First-principles data

| crystal | symmetry | system | functional | result |
|---|---|---|---|---|
| BaNiSi | P213 | - | PBEsol | ΔE_f -0.53 eV per atom |
| Nb4TiC5 | R-3m | - | HSE06 | DOS within ~0.2 eV of E_F 0.235 states/eV per atom |
| distorted-rutile NbO2 | I41/a | at 1.5 GPa | r2SCAN | lowest optical-branch frequency at the BZ center (negative for an imaginary mode) 70.87 cm^-1 |
| lithium niobate-type MgTiO3 | - | - | PBEsol | orientationally averaged effective hole mass (harmonic average) 1.872 m0 |